Calculated properties

We ran SevenNet-0 (machine-learned potential) on P incorporated on the S sublattice (PS) (next to 6 Y) in Y₂SrS₃ (space group P-3m1) (on 1 of 12 sublattice sites) and found that its substitution energy is -0.01 eV.